* hydroxylated monoclinic HfO2(001), with 7.6 bridging OH per nm², Hf atom (in Cl2Hf; bonded to 2 Cl, and to 3 O of the surface) of the adsorbed product of the step O-H* + O-HfCl3* → (O)2HfCl2* + HCl (earlier: HfCl4 binds at O-H and loses Cl as HCl), coverage 0.95 per nm²: r2SCAN+rVV10 (remark: the product may have lower forms) shortest Hf–Cl bond length 2.36 Å, maximum Hf–Cl bond length 2.50 Å, length of the shortest bond from hafnium to surface oxygen 1.97 Å, d_max(Hf–O) to the surface 2.01 Å, height relative to the topmost heavy atom of the surface before adsorption 0.9 Å
* amorphous indium-gallium oxide (1:2 In:Ga), Ga atom (bonded to 4 O; 3.78 Å from the defect) at interstitial H (charge +1; as a hydroxyl; nearest metals Ga at 2.2 Å, Ga at 2.4 Å, Ga at 2.5 Å, In at 2.9 Å and Ga at 3.3 Å): LAK on r2SCAN geometries (remark: such values missed their lab check; a learned potential made the glass) NQCC C_Q for Ga-71 -16.2 MHz